{"compound": "rutile tin dioxide", "system": "niobium–gallium complex (NbSn–GaSn), charge +1, spin 1/2, about Cs symmetry, nucleus: O with 1 Ga at 2.17 Å and 2 Sn at 2.19 to 2.21 Å, with the most spin", "method": "PBEsol on HSE06 geometries", "isotropic ¹⁷O hyperfine constant A_iso [MHz]": -17.4, "electron–nuclear dipolar coupling constant T for ¹⁷O (A∥ = A_iso + 2T) [MHz]": -66.8, "nuclear quadrupole coupling constant of ¹⁷O [MHz]": -2.97, "spin density integrated over the atom's Voronoi cell [electrons]": 0.469}
{"compound": "cubic Y2O3", "space_group": "Ia-3", "system": "Zn on Y's site, charge 0, spin 1/2, on the Y site with 6 O at a mean 2.28 Å, about C1 symmetry, nucleus: O with 1 Zn at 2.21 Å and 3 Y at 2.29 to 2.33 Å, 2.95 Å from the atom with the most spin", "method": "HSE06", "remark": "a lower, rearranged state exists", "isotropic ¹⁷O hyperfine constant A_iso [MHz]": -6.31, "electron–nuclear dipolar coupling constant T for ¹⁷O (A∥ = A_iso + 2T) [MHz]": -7.77, "nuclear quadrupole coupling constant of ¹⁷O [MHz]": -3.21, "asymmetry of the EFG tensor": 0.16, "spin density integrated over the atom's Voronoi cell [electrons]": 0.045, "integrated s spin density inside the atomic PAW sphere [electrons]": 0.001}
{"compound": "HZO", "space_group": "Pc, No. 7", "system": "tungsten–aluminum complex (WHf–AlZr), polar orthorhombic phase, Hf and Zr in alternate (001) planes, charge -2, spin 3/2, about C1 symmetry, nucleus: O with 1 Al at 1.87 Å, 1 W at 2.09 Å and 1 Zr at 2.15 Å, 2.09 Å from the atom with the most spin", "method": "PBEsol on HSE06 geometries", "isotropic ¹⁷O hyperfine constant A_iso [MHz]": -3.79, "electron–nuclear dipolar coupling constant T for ¹⁷O (A∥ = A_iso + 2T) [MHz]": 2.94, "nuclear quadrupole coupling constant of ¹⁷O [MHz]": 3.07, "spin density integrated over the atom's Voronoi cell [electrons]": 0.133}
{"compound": "monoclinic hafnium oxide", "system": "zirconium–lanthanum complex (ZrHf–LaHf), charge +1, spin 1, about C1 symmetry, nucleus: O with 1 O at 2.10 Å and 4 Hf at 2.20 to 2.45 Å, 4.9 Å from the atom with the most spin", "method": "HSE06", "isotropic ¹⁷O hyperfine constant A_iso [MHz]": -37.4, "electron–nuclear dipolar coupling constant T for ¹⁷O (A∥ = A_iso + 2T) [MHz]": -36.2, "nuclear quadrupole coupling constant of ¹⁷O [MHz]": -7.07, "asymmetry of the EFG tensor": 0.06, "spin density integrated over the atom's Voronoi cell [electrons]": 0.444, "integrated s spin density inside the atomic PAW sphere [electrons]": 0.012}
{"compound": "baddeleyite (zirconia)", "system": "titanium–hafnium complex (TiZr–HfZr), charge -2, spin 1, about C1 symmetry, nucleus: O with 2 Zr at 1.98 to 2.06 Å and 1 Ti at 2.15 Å, 2.15 Å from the atom with the most spin", "method": "DD-PBE0 on HSE06 geometries", "isotropic ¹⁷O hyperfine constant A_iso [MHz]": 3.20, "electron–nuclear dipolar coupling constant T for ¹⁷O (A∥ = A_iso + 2T) [MHz]": 0.34, "nuclear quadrupole coupling constant of ¹⁷O [MHz]": -0.57, "spin density integrated over the atom's Voronoi cell [electrons]": 0.040}
{"compound": "α-quartz silica", "system": "lithium–gallium complex (Li_i–Ga_Si), charge -1, spin 1/2, about C1 symmetry, nucleus: O with 1 Si at 1.57 Å and 1 Ga at 1.85 Å, 1.85 Å from the atom with the most spin", "method": "r²SCAN on HSE06 geometries", "remark": "this charge is never the stable one; in a test radical the isotropic part was over 25% off the all-electron value", "isotropic ¹⁷O hyperfine constant A_iso [MHz]": -59.4, "electron–nuclear dipolar coupling constant T for ¹⁷O (A∥ = A_iso + 2T) [MHz]": -5.96}
{"compound": "β-gallium oxide", "space_group": "C2/m, No. 12", "system": "vacancy–titanium complex (VGa–TiGa), charge +1, spin 1/2, on the Ga site with 4 O at a mean 1.84 Å and the Ga site with 4 O at a mean 1.84 Å, about C2 symmetry, nucleus: O with 2 Ga at 1.87 to 2.03 Å and 1 Ti at 2.05 Å, 3.15 Å from the atom with the most spin, mean of 2 alike", "method": "DD-PBE0 on HSE06 geometries", "remark": "the ground state is unsure; may be spin-contaminated", "isotropic ¹⁷O hyperfine constant A_iso [MHz]": 55.7, "electron–nuclear dipolar coupling constant T for ¹⁷O (A∥ = A_iso + 2T) [MHz]": 81.6, "nuclear quadrupole coupling constant of ¹⁷O [MHz]": -6.05, "spin density integrated over the atom's Voronoi cell [electrons]": -0.503}
{"compound": "sapphire (alumina)", "system": "iridium dopant on an aluminum site (IrAl), charge +2, spin 1, about C1 symmetry, nucleus: O with 3 Al at 1.88 to 2.04 Å and 1 Ir at 1.93 Å, 1.93 Å from the atom with the most spin", "method": "HSE06", "isotropic ¹⁷O hyperfine constant A_iso [MHz]": -6.16, "electron–nuclear dipolar coupling constant T for ¹⁷O (A∥ = A_iso + 2T) [MHz]": -11.2, "nuclear quadrupole coupling constant of ¹⁷O [MHz]": -5.04, "asymmetry of the EFG tensor": 0.30, "spin density integrated over the atom's Voronoi cell [electrons]": 0.125, "integrated s spin density inside the atomic PAW sphere [electrons]": 0.002}
{"compound": "rutile germanium dioxide", "space_group": "P4_2/mnm, No. 136", "system": "vacancy–silicon complex (VO–SiGe), charge +1, spin 1/2, about C2v symmetry, nucleus: O with 3 Ge at 1.88 to 1.90 Å, 1.9 Å from the atom with the most spin, mean of 4 alike", "method": "HSE06", "remark": "this charge is never the stable one", "isotropic ¹⁷O hyperfine constant A_iso [MHz]": -47.9, "electron–nuclear dipolar coupling constant T for ¹⁷O (A∥ = A_iso + 2T) [MHz]": -5.21, "nuclear quadrupole coupling constant of ¹⁷O [MHz]": 8.03, "asymmetry of the EFG tensor": 0.22, "spin density integrated over the atom's Voronoi cell [electrons]": 0.040, "integrated s spin density inside the atomic PAW sphere [electrons]": 0.005}
{"compound": "rock-salt magnesium oxide", "system": "cobalt dopant on a magnesium site (CoMg), charge +2, spin 1/2, about D3d symmetry, nucleus: O with 1 Co at 1.92 Å and 5 Mg at 2.13 to 2.36 Å, 1.92 Å from the atom with the most spin, mean of 6 alike", "method": "r²SCAN on HSE06 geometries", "remark": "in a test radical the isotropic part was over 25% off the all-electron value", "isotropic ¹⁷O hyperfine constant A_iso [MHz]": -1.67, "electron–nuclear dipolar coupling constant T for ¹⁷O (A∥ = A_iso + 2T) [MHz]": 5.93}
{"compound": "cubic indium oxide", "system": "nitrogen–gallium complex (NO–GaIn), charge +2, spin 1/2, on the In site with 6 O at a mean 2.19 Å, about C1 symmetry, nucleus: O with 1 N at 1.36 Å and 2 In at 2.26 to 2.34 Å, 1.36 Å from the atom with the most spin", "method": "r²SCAN on HSE06 geometries", "remark": "in a test radical the isotropic part was over 25% off the all-electron value", "isotropic ¹⁷O hyperfine constant A_iso [MHz]": -37.0, "electron–nuclear dipolar coupling constant T for ¹⁷O (A∥ = A_iso + 2T) [MHz]": -37.5}
{"compound": "ZrSiO4", "space_group": "I41/amd", "system": "P on Si's site next to P on Si's site, charge +1, spin 1/2, about Cs symmetry, nucleus: O with 1 P at 1.55 Å and 2 Zr at 2.24 to 2.33 Å, 4.37 Å from the atom with the most spin, mean of 2 alike", "method": "r²SCAN on HSE06 geometries", "remark": "this charge is never the stable one; in a test radical the isotropic part was over 25% off the all-electron value", "isotropic ¹⁷O hyperfine constant A_iso [MHz]": -5.79, "electron–nuclear dipolar coupling constant T for ¹⁷O (A∥ = A_iso + 2T) [MHz]": -0.18}
{"compound": "tetragonal strontium titanate", "system": "nickel dopant on a titanium site (NiTi), charge -1, spin 1/2, about C1 symmetry, nucleus: O with 1 Ni at 1.92 Å, 1 Ti at 1.92 Å and 4 Sr at 2.66 to 2.79 Å, 1.92 Å from the atom with the most spin", "method": "PBEsol on HSE06 geometries", "remark": "some of the distortion may be the host's own", "isotropic ¹⁷O hyperfine constant A_iso [MHz]": -12.1, "electron–nuclear dipolar coupling constant T for ¹⁷O (A∥ = A_iso + 2T) [MHz]": -1.27, "nuclear quadrupole coupling constant of ¹⁷O [MHz]": -4.94, "spin density integrated over the atom's Voronoi cell [electrons]": 0.003}
{"compound": "zircon-type hafnium silicate", "system": "vacancy–silicon complex (VO–SiHf), charge +1, spin 1/2, about Cs symmetry, nucleus: O with 1 Si at 1.63 Å and 2 Hf at 2.09 to 2.31 Å, 3.27 Å from the atom with the most spin, mean of 2 alike", "method": "r²SCAN on HSE06 geometries", "remark": "this charge is never the stable one; in a test radical the isotropic part was over 25% off the all-electron value", "isotropic ¹⁷O hyperfine constant A_iso [MHz]": -4.68, "electron–nuclear dipolar coupling constant T for ¹⁷O (A∥ = A_iso + 2T) [MHz]": -1.81}
{"compound": "rutile TiO2", "space_group": "P42/mnm", "system": "Tc on Ti's site, charge +1, spin 1, about C2 symmetry, nucleus: O with 2 Ti at 1.94 Å and 1 Tc at 2.04 Å, 2.04 Å from the atom with the most spin", "method": "HSE06", "isotropic ¹⁷O hyperfine constant A_iso [MHz]": 1.25, "electron–nuclear dipolar coupling constant T for ¹⁷O (A∥ = A_iso + 2T) [MHz]": -1.81, "nuclear quadrupole coupling constant of ¹⁷O [MHz]": -2.76, "asymmetry of the EFG tensor": 0.54, "spin density integrated over the atom's Voronoi cell [electrons]": 0.024, "net p-electron spin within the atom's projector augmented-wave sphere [electrons]": 0.006}